{"compound": "Cu2HgGeTe4", "space_group": "Fmm2, #42", "method": "HSE06", "calculated band gap [eV]": 0.38}